Formula & Functional & Remark & Result \\
\hline
Mg/Mo(110) (single adatom) & RPBE & the same calculation in r2SCAN+rVV10 missed its lab check on barriers & adatom migration barrier for hopping in the most favourable direction 0.173 eV \\
single Cu adatom on Ta(110) with Ru in a quarter of its top layer & RPBE & not checked against measurements; the added element's arrangement is assumed & adatom migration barrier for hopping in the most favourable direction 0.378 eV \\
single Co adatom on H/Ru(0001) (θ_H = 1 ML in fcc hollows) & RPBE & the same calculation in r2SCAN+rVV10 missed its lab check on barriers & adatom migration barrier for hopping in the most favourable direction 0.348 eV \\
a single Ir adatom on Cu(111) & r²SCAN+rVV10 & this method missed its lab check on barriers & adatom migration barrier for hopping in the most favourable direction 0.036 eV \\
single Mo_ad on Si(111) with all top-layer Si atoms singly F-terminated & rev-vdW-DF2 & the same calculation in r2SCAN+rVV10 missed its lab check on barriers; the adatom is metastable, as it's lower once it enters or rearranges the surface; it may sink or react before it hops; functionals disagree on its spin; an idealized termination & adatom migration barrier for hopping in the most favourable direction 1.095 eV \\
lone Ru atom adsorbed on W(110) with both in-plane lattice constants expanded by 1.5% & r²SCAN+rVV10 & not checked against measurements & adatom migration barrier for hopping in the most favourable direction 0.865 eV \\
single Ir adatom on Ir(111) with a 3:1 Ir:Mo mixed surface layer & PBEsol & not checked against measurements; the added element's arrangement is assumed & adatom migration barrier for hopping in the most favourable direction 0.864 eV \\
a single C adatom on Ti(0001) & PBEsol & the same calculation in r2SCAN+rVV10 missed its lab check on barriers; the adatom is metastable, as it's lower once it enters or rearranges the surface; it may sink or react before it hops; the program warned about an electronic state & adatom migration barrier for hopping in the most favourable direction 0.607 eV \\
a single Cl adatom on Ag(111) & PBEsol & the same calculation in r2SCAN+rVV10 missed its lab check on barriers & adatom migration barrier for hopping in the most favourable direction 0.081 eV \\
single Ir adatom on a pseudomorphic monolayer Ir film on Rh(111) & PBEsol & not checked against measurements; the added element's arrangement is assumed & adatom migration barrier for hopping in the most favourable direction 0.357 eV \\
single Cu adatom on monolayer MoS2 under 1.5% of biaxial tension & PBEsol & the same calculation in r2SCAN+rVV10 missed its lab check on barriers & adatom migration barrier for hopping in the most favourable direction 0.346 eV \\
Ta adatom on bare AlN(10$\bar{1}$0) & PBEsol & the same calculation in r2SCAN+rVV10 missed its lab check on barriers; assumes that the spin changes freely along the path & adatom migration barrier for hopping in the most favourable direction 0.981 eV; adatom migration barrier for hopping in the second most favorable direction 3.515 eV \\
a single Co adatom on Co(0001) under 1.5% of biaxial compression & r²SCAN+rVV10 & not checked against measurements & adatom migration barrier for hopping in the most favourable direction 0.062 eV \\
single Si adatom on θ-TaN(0001), with a full layer of NH in the places of the next N & r²SCAN+rVV10 & this method missed its lab check on barriers; the program warned about an electronic state; the slab's magnetism may be an artefact; an idealized termination & adatom migration barrier for hopping in the most favourable direction 0.744 eV \\
Ru/Pt(111) (single adatom) & PBEsol & the same calculation in r2SCAN+rVV10 missed its lab check on barriers & adatom migration barrier for hopping in the most favourable direction 0.269 eV \\